First-principles data

Task: estimate the r²SCAN result for Mg3Zn2Se5 in No. 119.
Answer: frequency of the lowest Γ-point optical mode (negative values denote imaginary frequencies) 50.83 cm-1

Task: estimate the r²SCAN result for Li2RaGeSe4 in No. 121 (+1.6% biaxial strain in the (001) plane, other dimensions held).
Answer: frequency of the lowest Γ-point optical mode (negative values denote imaginary frequencies) 56.25 cm-1

Q: What does r²SCAN give for Ti2NiAl3 in P3m1?
A: The frequency of the lowest Γ-point optical mode (negative values denote imaginary frequencies) is 61.57 cm-1.

Task: estimate the GGA-PBEsol result for TiAg3 in No. 194 (+2% biaxial strain in the (0001) plane, other dimensions held).
Answer: frequency of the lowest Γ-point optical mode (negative values denote imaginary frequencies) 59.33 cm-1